{"compound": "rocksalt NbN", "system": "at 1.5 GPa", "method": "WC", "mean carrier speed at the Fermi energy [10⁵ m/s]": 8.751}
{"compound": "Te₂Se", "space_group": "P3̄m1", "method": "mTASK", "mean carrier speed at the Fermi energy [10⁵ m/s]": 6.433}